{"formula": "[WF2(OH)2(H2O)2] species in an aqueous medium", "case": "distorted octahedral, triplet", "xc": "B3LYP-D4/C-PCM with no outer waters", "minimum W–F bond length [Å]": 1.981, "longest W–F bond length [Å]": 2.002, "min. bond length (W-OH) [Å]": 1.931, "max. tungsten–hydroxide bond length r(W–OH) [Å]": 1.952, "r_min(W–O_water) [Å]": 2.194, "longest W–OH2 bond length [Å]": 2.275}